Calculated properties

We ran r2SCAN+rVV10 on antipolar orthorhombic ZrO₂ (Pbca) with 6.25 cat.% La, 6.25 cat.% Gd and charge-compensating oxygen vacancies (3.12% of O sites) (zero external stress, random alloy modelled by one Zr₂₈La₂Gd₂O₆₂ SQS) and found that its volume per cation is 34.92 Å³.
When C-doped polar orthorhombic Hf₀.₅Zr₀.₅O₂ (Pca2₁) with C on 6.25% of cation sites (zero stress, one Hf₁₅Zr₁₅C₂O₆₄ SQS supercell, coherent switching, oxygen moving across the cation planes, Pbcm pathway) is calculated with r2SCAN+rVV10, the V‡ per cation site is 33.31 Å³ and the calculated E_gap (at the transition state) is 4.04 eV.
When Ge-doped polar orthorhombic ZrO₂ (Pca2₁) with Ge on 6.25% of cation sites (lattice-matched to the polar phase's (001) plane under -3% biaxial strain, own minimum-energy orientation, cation disorder from a single Zr₃₀Ge₂O₆₄ SQS) is calculated with r2SCAN+rVV10, the volume per cation is 33.55 Å³ and the mean in-plane stress (tensile positive) is -3.1 GPa.
We ran r2SCAN+rVV10 on Al₀.₇₅Sc₀.₂₅N in the flat-layer P6_3/mmc-type hexagonal structure (planarity imposed), cation sites 6.25% occupied by Si and 2.08% vacant for charge neutrality (zero external stress, random alloy modelled by one Al₃₂Sc₁₂Si₃N₄₈ SQS) and found that its volume per cation is 21.06 Å³ and its c/a ratio is 1.259.
We ran r2SCAN+rVV10 on (Be, Sn)-codoped w-AlN with Be on 12.5% and Sn on 12.5% of cation sites (zero external stress, random alloy modelled by one Al₃₆Be₆Sn₆N₄₈ SQS) and found that its volume per cation is 21.16 Å³, its c/a ratio is 1.601 and its mean dimensionless internal parameter, u is 0.3814.
We ran r2SCAN+rVV10 on wurtzite AlN with Sb on 16.7% of the cation sites (stress-free, one quasi-random Al40Sb8N48 cell, lowest unconstrained path found for polarization reversal in 48 formula units) (remark: the saddle is unconfirmed) and found that its V‡ per cation site is 22.98 Å³, its c/a at the transition state is 1.673 and its calculated E_gap (at the transition state) is 0.79 eV.
When HfO₂ + 6.25 at.% Y + 6.25 at.% Nb (cation basis), orthorhombic Pbca, antipolar (zero external stress, random alloy modelled by one Hf₂₈Y₂Nb₂O₆₄ SQS) is calculated with r2SCAN+rVV10, the volume per cation is 33.08 Å³.
When P42/nmc-phase Hf₀.₅Zr₀.₅O₂ whose cation sites are 12.5% In and whose O sites are 3.12% vacant, the vacancies compensating the dopant (zero external stress, random alloy modelled by one Hf₁₄Zr₁₄In₄O₆₂ SQS) is calculated with r2SCAN+rVV10, the volume per cation is 33.34 Å³.